DFT results

triclinic C₁₈H₂₀Au₂N₈ in P1̄, #2 by r²SCAN+rVV10 → m_h* (2° from a) 4.1 m_e, m_h* (3° from b*) 25 m_e
orthorhombic AlPt₃Rh in Cmcm, #63 by r²SCAN → enthalpy of formation -0.53 eV/atom
Li2MnZrS4 in P2/m by r²SCAN → electron DOS mass m_de 0.98 m_e, N_c at room temperature 2.4e+19 cm⁻³, energy offset of the next same-spin conduction band 0.56 eV, effective mass of a hole (m*_h) 1.0 m_e, DOS effective mass m*_DOS (holes) 1.9 m_e, VB effective density of states at room temperature 6.4e+19 cm⁻³
monoclinic SnAl₂Na₂S₆ in C2/m, #12 by r²SCAN shifted to the HSE06 gap → refractive index extrapolated to infinite wavelength 2.29, ε_∞ 5.26, real refractive index (589 nm) 2.40, double refraction at long wavelengths 0.161, optical birefringence at 589 nm 0.201, Abbe value 16
LaYRh4In2 in P-6m2 by r²SCAN → EFG V_zz (In) 13.3 ×10²¹ V/m², asymmetry parameter of the electric field gradient at In 0.00, absolute value of the nuclear quadrupole coupling constant of indium 249 MHz, highest ν_NQR(In) 41.5 MHz
tetragonal Ga₂IrRu in P4/mmm, #123 by r²SCAN → ρ × λ (worst axis) 12.7 ×10⁻¹⁶ Ω m²
HfVPt6 in P4/mmm by r²SCAN → magnetization M 0.20 μB per atom
orthorhombic Ga₆Hf₅ in Cmmm, #65 by r²SCAN → Re(ε) at 633 nm 2.3, imaginary part of the dielectric function at 633 nm 17
monoclinic Ti₃Hf₂MgN₆ in C2/m, #12 by r²SCAN → reflectance at 450 nm 20 %, reflectance at 550 nm 42 %, reflectance at 633 nm 64 %, reflectance at 650 nm 66 %
monoclinic V₄Mn₂MgO₁₂ in C2, #5 by r²SCAN+U → max. atomic-sphere spin moment m_s 4.19 μ_B
monoclinic OsNi₂Li₃O₆ in C2/m, #12 by r²SCAN+U → Os–O nearest-neighbor distance 1.97 Å, Ni–O nearest-neighbor distance 2.07 Å, Li–O nearest-neighbor distance 2.11 Å
tetragonal Cr₂BiNaO₈ in I4̄m2, #119 by r²SCAN → G 26.6 GPa, E 71.6 GPa, Poisson coefficient 0.35, D_calc 4.66 g cm⁻³, K 75.3 GPa, elastic anisotropy index Aᵁ 5.0